Simulation summary

Compound; Symmetry; Theory; Remark; E_f [eV atom⁻¹]; experiment
GeO2; I-4m2, no. 119; r2SCAN+D3(BJ); doubtful: it includes the strain energy of another functional's geometry; -1.76; GeO2 (phase not stated): formation enthalpy -580 kJ/mol (298 K)
HfTiC2; Cmmm; PBEsol; -; -0.07; -
ordered SnS1.25Se0.75; Cm, no. 8; PBEsol; -; -0.39; -
MoWO5; Amm2, no. 38; r2SCAN; doubtful: it includes the strain energy of another functional's geometry; -2.16; -